Simulation summary

2H-MoS2 (P63/mmc) with Os on 4.17% of the Mo sites (7.7×10²⁰ cm⁻³), bulk layered crystal, periodic array of neutral dopants, at the undoped r2SCAN+rVV10 lattice, site symmetry mm2, no spin-orbit coupling / LAK on r²SCAN+rVV10 geometries (remark: not checked against measurements) / shift on doping of the lowest level into which the conduction band edge splits -0.191 eV / spectral weight of the lowest level into which the conduction band edge splits 15 % / shift on doping of the second-lowest level into which the conduction band edge splits -0.149 eV / spectral weight of the second-lowest level into which the conduction band edge splits 9 % / shift on doping of the third-lowest level into which the conduction band edge splits -0.009 eV / spectral weight of the third-lowest level into which the conduction band edge splits 60 %
Ta(CH₃)₃Cl₂* → Ta(CH₃)₂Cl₂* + CH₃* on Si-terminated TaSi₂(101̄2) with 6.5 CH₃ nm⁻² preadsorbed, surface cell area 1.53 nm² / harmonic transition-state theory on r²SCAN+rVV10//rev-vdW-DF2 (remark: the same calculation in rev-vdW-DF2 missed its lab check on clean surfaces' barriers; the surface itself rearranges; the layer rearranges into a higher form than its reference, and a lower one may exist; may be too fast, as any rise to the separated fragments isn't counted) / log10 of the forward rate constant in s⁻¹ (200 °C) -6.4 / log10 of the forward rate constant in s⁻¹ (300 °C) -3.9 / log10 of the forward rate constant in s⁻¹ (400 °C) -2.1 / log10 of the reaction probability per collision from the gas (300 °C, if the layer doesn't block it) -16.4
HfSiO4 (I41/amd), Co on Hf's site, charge -1, spin 2, about C2v symmetry, nucleus: Co with 6 O at 2.03 to 2.12 Å, part of the defect and with the most spin / DD-PBE0 on HSE06 geometries (remark: transition-metal guests' couplings missed their lab check; the orbital term is left out, and may be large) / isotropic ⁵⁹Co hyperfine coupling a -174 MHz / axial ⁵⁹Co hyperfine coupling b (A∥ = a + 2b) 47.9 MHz
reaction in which aqueous peracetic acid oxidizes the silicon–hydrogen bond of the SiH(GeH₃)₂-H cluster model for SiGe, 3 extra explicit waters, c(etchant) = 1 mol/L, oxidation in one step / PBE0-D3(BJ)/SMD//B3LYP-D4 (remark: this method missed its lab check; another saddle is lower in this method) / log10 of the Eyring rate per bond in s⁻¹ (25 °C, 1 mol/L of etchant) -8.4
otherwise H-passivated (111) surface of Si, those unreacted Si-H bonds that were held in place (5 per cell) around the step SiHCl3(g) → SiHCl2* + Cl* (at two neighbouring top atoms (bare Si and bare Si)), cell area 1.2 nm² / finite-field PBEsol (remark: not checked against measurements; the product may have lower forms; each bond is taken as a local mode) / summed infrared intensity of their stretches (after the step, field normal to the surface) 27 km/mol
α-cristobalite SiO₂(101) surface with 4.9 single silanol groups per nm², band of the wag of SiH2 bonded to I and O (mixed with the bend of OH bonded to Si; one mode per cell) at the reacting site before the step O-SiH2I* + H2O → O-SiH2(OH)* + HI (earlier: SiH2I2 binds at O-H and loses I as HI), cell area 1.6 nm² / GGA-PBEsol (remark: not checked against measurements) / infrared intensity (per cell, field normal to the surface) 61 km/mol
metathesis reaction WHCl₅ + SiH₄ → WH₂Cl₄ + SiH₃Cl in the gas phase / PBE0-D3(BJ) on a saddle from the learned potential OrbMol-v2 (remark: not checked against measurements; DFT didn't confirm this saddle) / transition-state electronic energy relative to the separated reactants (singlet path) 5.3 kJ/mol
dimer-reconstructed Si₀.₅Ge₀.₅(100) bearing OH on Si and H on Ge in all dimers, in an alternating left-right pattern along the row, C atom (bonded to 3 H and N; one of 8 alike) of intact adsorbed Hf(NMe2)4, coverage = 0.82/nm2 / PBEsol ΔSCF on r²SCAN+rVV10 geometries (remark: its lab check passed, but had no case like this; one random arrangement of the alloy; at best metastable, as a reacted form is lower) / core-level C 1s binding energy (from the vacuum level of the adsorbate-free surface, calibrated to one measured line) 290.36 eV
amorphous In-Ga-Zn oxide (In:Ga:Zn = 5:1:6), Zn atom (bonded to 4 O; 3.76 Å from the defect) at an O vacancy holding one H (charge -1; as H on metal; the missing O was bonded to 2 In and 2 Zn; nearest metals Zn at 1.8 Å, In at 1.9 Å, In at 1.9 Å, Zn at 2.5 Å and Zn at 3.1 Å) / r²SCAN (remark: not checked against measurements; a learned potential made the glass; the structure isn't a minimum in HSE06; metals trap two of the electrons, and in HSE06 such forms are almost never as stable as charge +1; without the cell's charged background, about 0.2 eV higher per unit of positive charge; with the core hole its sign may differ) / initial-state Zn 1s binding-energy shift (relative to its element's mean in the defect-free film) -0.46 eV / initial-state Zn 1s binding-energy shift (relative to the same atom without the defect) 0.22 eV
4H-CSi, phosphorus-vacancy pair (PC–VC), C h site and C k site, spin polarization 1 μB at q=+2, 0 μB at q=+1, metastable atomic arrangement at q=+2 / r²SCAN (remark: such energies were too low in their lab check) / vertical emission energy if radiative (electron capture at charge +2) 1.38 eV / vertical photoionization energy (electron release from charge +1) 2.49 eV / vertical emission energy if radiative (hole capture at charge +1) 0.12 eV / vertical photoionization energy (hole release from charge +2) 1.23 eV
MoP (P6̄m2, hexagonal), F bound to the P vacancy, F coordinated by 6 Mo and 1 P / RPBE on rescaled r²SCAN geometries (remark: not checked against measurements) / binding energy of interstitial F to the vacancy (positive if they attract, without zero-point energy) 2.86 eV / binding energy of interstitial F to the vacancy (positive if they attract, with zero-point energy from r2SCAN) 2.90 eV
a-InGaZnO (In:Ga:Zn = 10:1:1), In atom (neighbours O at 2.05, 2.10, 2.12 and 2.16 Å; nearest metal In at 3.13 Å; 2.19 Å from the defect) at an O vacancy (charge +1; the missing O was bonded to 3 In; nearest metals In at 2.2 Å, In at 2.3 Å, In at 2.8 Å, Zn at 3.6 Å and In at 3.7 Å) / LAK on r²SCAN geometries (remark: not checked against measurements; a learned potential made the glass; it may ionize in a larger cell; the isotropic part lacks core polarization; this form is never the stable one in HSE06) / isotropic ¹¹⁵In hyperfine coupling 952 MHz / principal ¹¹⁵In hyperfine value (smallest in size) 917 MHz / principal ¹¹⁵In hyperfine value (middle in size) 920 MHz / principal ¹¹⁵In hyperfine value (largest in size) 1018 MHz
diffusion of the interstitial F in bulk CoSi2 / GGA-PBEsol (remark: the same calculation in r2SCAN missed its lab check; some host atoms leave their sites in the lowest form) / migration barrier 1.47 eV
chd adsorbed on Ru(0001) precovered with 1.9 (Cp) per nm², 1.59 nm² cell, chd: 1,3-cyclohexadiene / r²SCAN+rVV10//rev-vdW-DF2 (remark: the same calculation in rev-vdW-DF2 missed its lab check on clean surfaces; the clean surface's cell may differ in width) / change in adsorption energy from the clean surface (positive if weaker) 0.47 eV
reaction NiCp2* → Ni(cyclo[CCHCHCHCH])(Cp)* + H* on Ni/Si-terminated NiSi(111) precovered with 5.2 Cl per nm², surface cell area 1.54 nm² / harmonic transition-state theory on RPBE//rev-vdW-DF2 (remark: the layer rearranges into a higher form than its reference, and a lower one may exist; the search may have missed a lower arrangement of the layer; any barrier to entering the layer is left out; may be too fast, as any rise to the separated fragments isn't counted) / log10 of the reaction probability per collision from the gas (300 °C, if the layer doesn't block it) -19.6
α-Al₂O₃, gallium-zinc pair (GaAl–ZnAl), charge +1, spin 1, about C1 symmetry, nucleus: Al with 6 O at 1.83 to 1.99 Å, 1.89 Å from the atom with the most spin / r²SCAN on HSE06 geometries (remark: HSE06, which gave the structure, may spread the hole too far) / quadrupole coupling eQVzz/h of ²⁷Al -2.28 MHz / net spin on the atom (in its Voronoi cell) -0.005 electrons
5-coordinate surface site on α-AlF₃(011̄2), ligand transfer F* + BCl3 → Cl* + BFCl2, which hands Cl to a top Al atom (originally bonded to 5 F; already with 1 Cl in place of as many F), 1.92 nm² surface cell / r²SCAN+rVV10 (remark: not checked against measurements; other bonds change too) / adsorption energy before reaction (negative if bound) -0.85 eV
heterostructure of SiO₂ on 4H-SiC with (112̄0) substrate orientation, C atom (bonded to 3 Si at 1.77 to 1.78 Å; 2.1 Å from the defect's centre; 5.5 Å into the 4H-SiC from the interface) at a Si vacancy (charge -3; spin moment 1 μB; 3.8 Å into the 4H-SiC from the interface) in a stack / r²SCAN ΔSCF on HSE06 geometries (remark: atoms' shifts narrowly missed their lab check; one small model of the interface; the mean of any spin-split line) / core-level C 1s binding-energy shift (relative to the same atom without the defect) -3.08 eV
gas-phase protolysis SiH(N(CH3)2)3 + HI → SiI(N(CH3)2)3 + H2 / r²SCAN-D4//ωB97X-D3(BJ) / reaction enthalpy at 298 K -95.0 kJ/mol
bare β-Si3N4(0001), reaction ZrCl4 → ZrCl3* + Cl* (dissociative adsorption), 1.50 nm² supercell / transition-state theory on r²SCAN+rVV10 (remark: this method missed its lab check on barriers; a higher saddle may lie on the way; other bonds change too) / log10 of the rate constant of crossing the barrier in s⁻¹ (from the adsorbed state, 100 °C) -16.0 / log10 of the rate constant of crossing the barrier in s⁻¹ (from the adsorbed state, 200 °C) -9.8 / log10 of the rate constant of crossing the barrier in s⁻¹ (from the adsorbed state, 300 °C) -5.7 / log10 of the rate constant of crossing the barrier in s⁻¹ (from the adsorbed state, 400 °C) -2.9
GaN, calcium-magnesium pair (CaGa–MgGa), charge -1, spin 1/2, about Cs symmetry, nucleus: N with 2 Ga at 1.93 Å, 1 Mg at 2.09 Å and 1 Ca at 2.23 Å, with the most spin / HSE06 / net p spin on the atom (in its PAW sphere) 0.522 electrons
galena (PbS) (Fm3̄m, cubic), iridium atom occupying a lead lattice site (IrPb), growth conditions chosen to minimise the dopant's formation energy, chemical potentials of 0 eV (Ir) and -0.47 eV (Pb) referenced to the elements / r²SCAN+rVV10 with HSE06 band edges (remark: a lower state may be missing; the defect may not keep this charge in a larger cell; not checked against measurements) / formation energy with Fermi level at valence band top (charge +3) 2.00 eV / formation energy with Fermi level at valence band top (charge +2) 1.72 eV
self-trapped holes (a peroxide at charge +2) in amorphous InGaZnO4 of low density (5.53 g/cm³), on atoms within a few Å of an O site at the valence band maximum, originally bonded to Ga at 1.95 Å, Zn at 1.97 Å, Zn at 2.04 Å and Zn at 2.08 Å, Fermi level at the CBM, relative to the perfect film / HSE06 (remark: a learned potential made the glass; not checked against measurements, and a related check on crystals missed; one site in one model) / formation energy (charge +2) 2.61 eV
O vacancy complexed with NH near the o-Hf₀.₅Zr₀.₅O₂(100)/a-Al₂O₃ heterointerface, 0.7 angstroms inside the Al₂O₃ (amorphous) from interface 1 / HSE06 (remark: one site in one model; not checked against measurements) / binding energy (positive if bound) relative to a free NH radical (charge +1 before and after) 3.46 eV / binding energy (positive if bound) relative to a free NH radical (charge 0 before and after) 6.25 eV / binding energy (positive if bound) relative to a free NH radical (Fermi level at the CBM of orthorhombic Hf0.5Zr0.5O2) 6.25 eV